Calculated properties

When Ti₃Sb (titanium antimonide) in #223 is calculated with r²SCAN, the unscreened plasma energy of free electrons is 2.84 eV, the lowest plasmon is 17.86 eV, the plasmonic quality −ε1/ε2 at 633 nm is 0.15, the sunlight absorbed by an opaque piece is 42 %, the daylight through a 10 nm film is 24 % and the mean interband ε2 from 800 to 2500 nm is 42. When LuNpPO in Pmc21 is calculated with r²SCAN, the states at the Fermi level is 0.26 per eV per atom. We ran r2SCAN+U on AcMoO₃ (actinium molybdenum oxide) in #74 and found that its volume is 14.0 Å³ per atom. When Y₂Ru₃RhSi₄ (yttrium ruthenium rhodium silicide) in #115 is calculated with r²SCAN, the interband ε2 (0.5 eV) is 32, the interband ε2 (0.75 eV) is 27, the interband ε2 (1 eV) is 23, the interband ε2 (1.25 eV) is 12, the interband ε2 (1.5 eV) is 13 and the interband ε2 (2 eV) is 16. We ran r²SCAN on intermetallic Mg₄ZrRh₅ in #123 and found that its permittivity at 633 nm (ε1) is -3.7 and its permittivity at 633 nm (ε2) is 15. We ran r²SCAN on Cs₂AgF₄ (cesium silver fluoride) in #64 and found that its elastic constant (C44) is 19.7 GPa, its elastic constant (C55) is 7.4 GPa and its elastic constant (C66) is 7.4 GPa. We ran r²SCAN on intermetallic Ti₅GaSn₃ in #193 and found that its states at the Fermi level is 0.68 per eV per atom. When intermetallic La₈RuRh₂Pd in #10 is calculated with r²SCAN, the volume is 33.3 Å³ per atom. When intermetallic Y₂PtAu₃Ga₄ in #115 is calculated with r²SCAN, the shear modulus is 26.0 GPa, the Young's modulus is 72.6 GPa, the Poisson ratio is 0.39, the density is 10.7 g/cm³, the hydrostatic bulk modulus is 113 GPa and the universal anisotropy index is 1.1. We ran r²SCAN on AgVF₆ (silver vanadium fluoride) in #12 and found that its nearest neighbours (V–F) is 1.79 Å and its nearest neighbours (Ag–F) is 2.37 Å. When Bi₃InSe₆ (bismuth indium selenide) in #11 is calculated with r2SCAN+rVV10, the electron mass within layers is 0.28 m_e, the electron density of states mass is 0.34 m_e, the effective density of conduction states at 300 K is 4.9e+18 per cm³, the distance to the next conduction band is 0.29 eV, the hole mass is 0.90 m_e and the hole mass within layers is 0.96 m_e. We ran r2SCAN+U shifted to the HSE06 gap on ZnMnGeO₄ in #62 and found that its onset of direct absorption at 1 per μm is 3.44 eV, its calculated onset above band gap is 0.64 eV, its onset of direct absorption at 10 per μm is 5.19 eV, its direct absorption at 589 nm is 0.00 per μm and its efficiency of an ideal solar cell 0.5 μm thick by direct absorption is 2.3 %. We ran r²SCAN on Nb₄GaC₃ (niobium gallium carbide) in #194 and found that its elastic constant (C11) is 442 GPa, its elastic constant (C12) is 135 GPa, its elastic constant (C13) is 145 GPa, its elastic constant (C33) is 358 GPa and its elastic constant (C44) is 165 GPa. We ran r²SCAN on BaMg8Zn4 in I4/mmm and found that its mean Bader charge (Ba) is 0.91 e and its mean Bader charge (Zn) is -2.18 e. We ran r²SCAN on Mn₂Ru₄GaGe (manganese ruthenium gallium germanide) in #166 and found that its field gradient Vzz (Mn) is -0.22 ×10²¹ V/m², its field gradient's asymmetry (Mn) is 0.00, its quadrupole coupling size (Mn) is 1.80 MHz, its highest NQR line (Mn) is 0.539 MHz, its field gradient Vzz (Ga) is 0.40 ×10²¹ V/m² and its field gradient's asymmetry (Ga) is 0.00. When YTiF6 in Immm is calculated with r2SCAN+U, the volume is 17.9 Å³ per atom.